Computed values

bilayer of α-In2Se3-type In2Te3 (fourfold side up) on α-In2Se3-type In2Te3 (fourfold side down) in AbBcA CaBbC stacking, sites lettered from the bottom, anions in capitals; rev-vdW-DF2 with spin-orbit coupling (remark: not checked against measurements; a layer's own planes slip at some shifts, so it may keep its form only by symmetry); valence-band maximum (VBM) at Γ vs. vacuum above the slab: -4.618 eV; contribution of layer 1 from the bottom to the valence band maximum: 50 %; contribution of layer 2 from the bottom to the valence band maximum: 50 %; CBM energy at the Γ point referenced to the top-surface vacuum level: -4.369 eV; share of the CBM partial charge density in layer 1 from the bottom: 50 %; share of the CBM partial charge density in layer 2 from the bottom: 50 %
bilayer of GaSe-type GaInSe2 (Se-In-Ga-Se from the bottom) on SnSe2 in AbC BaaB stacking, sites lettered from the bottom, anions in capitals, strained to a common lattice; optB86b-vdW (remark: not checked against measurements); Ev vs. top-surface vacuum level: -5.804 eV; conduction band edge Ec relative to the vacuum level on the upper side: -5.233 eV
SnSe₂-supported ZrSSe layer (S-Zr-Se bottom to top) in AbC AbC registry, sites lettered from the bottom, anions in capitals, strained to a common lattice; HSE06 on r2SCAN+rVV10 geometries (remark: not checked against measurements); VBM vs. upper vacuum level (at 0.24 of Γ→M): -6.483 eV; contribution of layer 1 from the bottom to the valence band maximum: 99 %; contribution of layer 2 from the bottom to the valence band maximum: 1 %; E_CBM(M) − E_vac (top side): -5.143 eV; share of the CBM partial charge density in layer 1 from the bottom: 56 %; share of the CBM partial charge density in layer 2 from the bottom: 44 %
WSe₂ (6L, AbA-BcB-AbA-BcB-CaC-AbA), sites lettered from the bottom, anions in capitals; optB86b-vdW (remark: not checked against measurements); Ev vs. top-surface vacuum level: -5.127 eV; conduction band edge Ec relative to the vacuum level on the upper side: -4.086 eV